Calculations on a neutral missing Sc atom (16-fold site) in Sc3Cu2Al7 (space group C2/m, No. 12) (36-atom cell, from the pure elements) with DFT (LDA) (remark: doubtful: it includes the strain energy of another functional's geometry) yield an E_f of 3.00 eV.
With DFT-PBEsol, we obtain for neutral antisite Bi on the Ti sublattice (14-fold site) in Ti3Bi (space group C2, No. 5) (32-atom cell, Ti-rich) an E_f of 1.80 eV.